Computed values

* barium aluminum borate difluoride (space group P63/m, #176): r2SCAN+rVV10 total magnetic moment per atom 0.00 Bohr magnetons per atom